At the r2SCAN + SOC level, Rb2GeBr2F4 (space group I4/mmm) shows a valence spin splitting of 0.00 meV, a valence spin splitting coefficient α of 0.00 eV Å, a conduction spin splitting of 0.00 meV and a conduction spin splitting coefficient α of 0.00 eV Å.
At the r2SCAN + SOC level, PtCsIO$_{6}$ (space group P312, #149) shows a valence spin splitting of 130 meV and a conduction spin splitting of 160 meV.
At the r2SCAN + SOC level, NbAgTeO$_{6}$ (space group P$\bar{3}$1c, #163) shows a valence spin splitting of 0.00 meV, a valence spin splitting coefficient α of 0.00 eV Å, a conduction spin splitting of 0.00 meV and a conduction spin splitting coefficient α of 0.00 eV Å.
At the r2SCAN + SOC level, BaKPS$_{4}$ (space group Pnma, #62) shows a valence spin splitting of 0.00 meV, a valence spin splitting coefficient α of 0.00 eV Å, a conduction spin splitting of 0.00 meV and a conduction spin splitting coefficient α of 0.00 eV Å.
According to r2SCAN + SOC, KHg(CN)$_{2}$Cl·H$_{2}$O (space group Pnma, #62) has a valence spin splitting of 0.00 meV, a valence spin splitting coefficient α of 0.00 eV Å, a conduction spin splitting of 0.00 meV and a conduction spin splitting coefficient α of 0.00 eV Å.
At the r2SCAN + SOC level, K2TlNpO5 (space group Immm) shows a valence spin splitting of 0.00 meV, a valence spin splitting coefficient α of 0.00 eV Å, a conduction spin splitting of 0.00 meV and a conduction spin splitting coefficient α of 0.00 eV Å.
According to r2SCAN + SOC, CaAgRb$_{2}$Cl$_{5}$ (space group Cmc2$_{1}$, #36) has a valence spin splitting of 77 meV, a valence spin splitting coefficient α of 0.49 eV Å and a conduction spin splitting of 0.00 meV.
At the r2SCAN + SOC level, BaCaAuSb (space group F-43m) shows a valence spin splitting of 19 meV, a valence spin splitting coefficient α of 0.72 eV Å and a conduction spin splitting of 2 meV.
According to r2SCAN + SOC, VAg$_{3}$Se$_{4}$ (space group Pmn2$_{1}$, #31) has a valence spin splitting of 0.00 meV, a valence spin splitting coefficient α of 0.17 eV Å and a conduction spin splitting of 0.00 meV.
According to r2SCAN + SOC, CdPbF$_{4}$ (space group P4/mmm, #123) has a valence spin splitting of 0.00 meV, a valence spin splitting coefficient α of 0.00 eV Å, a conduction spin splitting of 0.00 meV and a conduction spin splitting coefficient α of 0.00 eV Å.
At the r2SCAN + SOC level, C$_{16}$H$_{10}$Se$_{4}$ (space group P2$_{1}$/c, #14) shows a valence spin splitting of 0.00 meV, a valence spin splitting coefficient α of 0.00 eV Å, a conduction spin splitting of 0.00 meV and a conduction spin splitting coefficient α of 0.00 eV Å.
According to r2SCAN + SOC, C$_{9}$H$_{16}$N$_{2}$O$_{6}$ (space group Cc, #9) has a valence spin splitting of 2 meV and a conduction spin splitting of 0.00 meV.
According to r2SCAN + SOC, Na8SnSb4 (space group Fd-3m) has a valence spin splitting of 0.00 meV, a valence spin splitting coefficient α of 0.00 eV Å, a conduction spin splitting of 0.00 meV and a conduction spin splitting coefficient α of 0.00 eV Å.
At the r2SCAN + SOC level, RbSbH$_{2}$Cl$_{8}$ (space group P$\bar{1}$, #2) shows a valence spin splitting of 0.00 meV, a valence spin splitting coefficient α of 0.00 eV Å, a conduction spin splitting of 0.00 meV and a conduction spin splitting coefficient α of 0.00 eV Å.
According to r2SCAN + SOC, cobalt sesquioxide (Co$_{2}$O$_{3}$) (space group Pbcn, #60) has a valence spin splitting of 0.00 meV, a valence spin splitting coefficient α of 0.00 eV Å, a conduction spin splitting of 0.00 meV and a conduction spin splitting coefficient α of 0.00 eV Å.
According to r2SCAN + SOC, In(NO$_{3}$)$_{3}$·5H$_{2}$O (space group C2/c, #15) has a valence spin splitting of 0.00 meV, a valence spin splitting coefficient α of 0.00 eV Å, a conduction spin splitting of 0.00 meV and a conduction spin splitting coefficient α of 0.00 eV Å.